Calculated properties

optB88-vdW predicts that an ultrathin sheet of PdTiMoS6 (#8) (number of layers: 1) (remark: doubtful) has a WF of 5.70 eV.